Task: estimate the r2SCAN+rVV10 result for rhombohedral La<sub>2</sub>SeF<sub>2</sub>Cl<sub>2</sub> [R-3m] (remark: doubtful: it includes the strain energy of another functional's geometry).
Answer: formation enthalpy -3.40 eV per atom

Q: What does MACE-MPA-0 (machine-learned potential) give for an arsenic atom occupying a tin lattice site in Chevrel-phase Mo<sub>6</sub>SnSe<sub>8</sub> (1 in every 4 substituted)?
A: The substitution energy E<sub>sub</sub> is 1.32 eV.

Q: What does SevenNet-0 (machine-learned potential) give for the (010) orthorhombic CrMoAs<sub>2</sub> surface [Pmc2<sub>1</sub>] (12.5 Å thick layer)?
A: The specific surface energy is 1.89 J/m^2.

Task: estimate the PET-OMat-S (machine-learned potential) result for the (110) tetragonal MoNi<sub>2</sub>Zn surface [P4/mmm] (11.1 Å thick layer).
Answer: specific surface energy 2.18 J/m^2